Simulation summary

interstitial C at the (211) twin boundary in θ-CuAl2, solute coverage 1.36 atoms/nm² by DFT-r2SCAN (remark: may include another fault beside the boundary) => shortest C-Al distance 2.07 Å, expansion normal to the boundary, relative to the clean one 0.02 Å